Simulation summary

hydroxylated α-cristobalite SiO<sub>2</sub>(101) with 4.9 single silanols per nm², reaction O-SiMe3* + SiH(NMe2)3 → O-SiH(NMe2)2* + SiMe3(NMe2) (inhibitor's displacement; following O-H* + SiMe3(NMe2) → O-SiMe3* + HNMe2; the grafted Si is bonded to one O of the surface), 1.63 nm² supercell | rev-vdW-DF2//r2SCAN+rVV10 (remark: not checked against measurements; a higher saddle may lie on the way) | activation barrier from the adsorbed state 2.52 eV | apparent barrier referenced to separated reactants 1.61 eV | E<sub>a</sub>,rev (from adsorbed products) 2.05 eV | maximum uphill energy along the full pathway through desorption, from any state to any later one 2.52 eV
otherwise chlorine-terminated Si(001)-2×1 surface, reaction Si3H8(g) → SiH(SiH3)2* + H* (dissociative adsorption) at the two atoms of one dimer (bare Si and bare Si), cell area 2.36 nm² | HSE06-D3(BJ)//r2SCAN+rVV10 (remark: r2SCAN+rVV10 missed its lab check on barriers) | E<sub>a</sub> (from the adsorbed state) 0.27 eV | E(TS) − E(separated reactants) -0.74 eV | E<sub>a</sub>,rev 2.01 eV | overall barrier height, max(E<sub>j</sub> − E<sub>i</sub>) over all states i and later states j 0.27 eV